DFT results

compound, symmetry, system, theory, surface energy γ [J m-2]
TiWSi4, F222, "(110) surface, 4.0 Å film", PBEsol, 2.48